DFT results

With HSE06 hybrid DFT, we obtain for Hf2TaIr (space group P4/mmm) an atomic volume of 18.6 A^3/atom.

With EAM (force field), we obtain for Ta$_5$Pt (space group Cmmm, No. 65) an atomic volume of 17.9 A^3/atom.

Calculations on TaAsO (space group P21/c) with TM yield an atomic volume of 15.3 A^3/atom.

With PET-MAD-S 1.6 (machine-learned potential), we obtain for BaAsF (space group Cmcm, No. 63) (+2% biaxial strain in the (001) plane) an atomic volume of 24.5 A^3/atom.

Calculations on AgInSn (space group Ima2, No. 46) with r2SCAN-L yield an atomic volume of 23.6 A^3/atom.

With DFT (PBEsol), we obtain for AuCu$_4$In (space group P3m1, No. 156) an atomic volume of 14.4 A^3/atom.

Calculations on ordered In$_{0.25}$Ga$_{0.75}$P (space group Pm, No. 6) with PET-OMat-S (machine-learned potential) yield an atomic volume of 22.2 A^3/atom.

Calculations on InAl$_2$NAs$_2$ (space group P3m1, No. 156) (+3% biaxial strain in the (0001) plane) with DFT (PBEsol) yield an atomic volume of 20.9 A^3/atom.